First-principles data

## D03 Fe₃Ni(110) surface, 7.9 Å film
DFT (PBEsol) results
net moment: 2.18 μB/atom

## cobalt aluminide(112̄0) surface in R3̄m, 6.7 Å film
DFT (PBEsol) results
net moment: 0.38 μB/atom

## FeCoPd2 in Pmmm
DFT (PBE) results
net moment: 1.40 μB/atom

## CoCu in P6̄m2
DFT (PBEsol) results
net moment: 0.82 μB/atom

## vanadium diselenide in P3̄m1, 2D slab, 2 layers
vdW-DF-cx results
net moment: 0.14 μB/atom

## GeCrTe₃ in R3̄, 2D slab, 2 layers
LDA+U results
net moment: 0.60 μB/atom

## NiClI in R3m, 2D slab, 3 layers
r²SCAN+rVV10 results
net moment: 0.66 μB/atom

## fcc nickel(311) surface, 11.4 Å film
DFT (PBE) results
net moment: 0.65 μB/atom

## Co₂Ni₂Cu in R3̄m
DFT (PBEsol) results
net moment: 0.88 μB/atom

## MgMn₆Al₂GaAs₃ in P6̄m2
LAK results
net moment: 1.14 μB/atom

## NiFe in C2/m, (100) surface, 16.2 Å film
DFT (PBE) results
net moment: 1.62 μB/atom

## β-cobalt(001) surface, 19.1 Å film
DFT (PBEsol) results
net moment: 1.64 μB/atom

## NiAs-type CrTe in P63/mmc, (10-10) surface, 7.0 Å film
revPBE results
net moment: 1.96 μB/atom

## titanium tribromide in R3̄, 2D slab, 2 layers
DFT (LDA) results
net moment: 0.25 μB/atom

## VPt3 in Pm-3m, (111) surface, 6.8 Å film
DFT (r2SCAN) results
net moment: 0.35 μB/atom

## rutile vanadium dioxide(100) surface, 9.2 Å film
DFT (r2SCAN) results
net moment: 0.33 μB/atom

## FeCoNi(100) surface in I4mm, 6.1 Å film
DFT (r2SCAN) results
net moment: 1.86 μB/atom

## WCoCuAl(110) surface in P4mm, 3.9 Å film
r²SCAN+rVV10 results
net moment: 0.28 μB/atom

## Mn₃Sn(0001) surface in P6₃/mmc, 4.2 Å film
r²SCAN+rVV10 results
net moment: 2.66 μB/atom

## CoFe, (110) film, about 8 Å thick, with Al for the outermost Fe
DFT (LDA) results
net moment: 1.23 μB/atom

## tricobalt tetraselenide(001) surface in C2/m, 5.3 Å film
DFT (LDA) results
net moment: 0.10 μB/atom

## MnRuP₂(010) surface in Pmc2₁, 6.1 Å film
DFT (PBE) results
net moment: 0.31 μB/atom

## TiCrN₂(110) surface in P4/mmm, 6.2 Å film
DFT (PBE) results
net moment: 0.72 μB/atom

## Fe3PtNi2 in Cmmm, (100) surface, 3.7 Å film
DFT (LDA) results
net moment: 1.78 μB/atom

## RhCo(101̄1) surface in R3̄m, 6.7 Å film
DFT (PBEsol) results
net moment: 0.96 μB/atom

## CrO2, (001) film, about 7 Å thick, with S for the outermost O
DFT (PBEsol) results
net moment: 0.67 μB/atom

## MnCo₂Ni(110) surface in Pmm2, 4.1 Å film
DFT (PBE) results
net moment: 1.95 μB/atom

## RuCo₅(100) surface in C2/m, 12.2 Å film
DFT (r2SCAN) results
net moment: 1.63 μB/atom

## PdNi, (100) film, about 13 Å thick ({111} on the underlying cubic axes), with Au for the outermost Pd
LDA (VWN) results
net moment: 0.44 μB/atom

## CdMnTe₂(100) surface in Pmn2₁, 6.9 Å film
DFT (PBE) results
remark: not the ground state
net moment: 1.25 μB/atom

## BaSrTiMnO₆ in Pmmm
DFT (PBEsol) results
net moment: 0.30 μB/atom

## sodium lanthanum oxide, (110) thin film, about 8 Å thick, with Dy for the outermost La
DFT (PBE) results
net moment: 0.50 μB/atom